First-principles data

Within LDA, a 3-layer stack of BN in Ab Bc Ab stacking (stacking listed bottom to top, anions in uppercase, symmetric dual-gate doping, electronic temperature 300 K, fixed atomic positions) (remark: not checked against measurements; rough if the carriers fill a light pocket) is found to have an E_F relative to the VBM (p_s = 3×10¹³ cm⁻²) of -8 meV, an E_F relative to the VBM (p_s = 1×10¹³ cm⁻²) of 28 meV and an E_F relative to the VBM (p_s = 0.3×10¹³ cm⁻²) of 61 meV.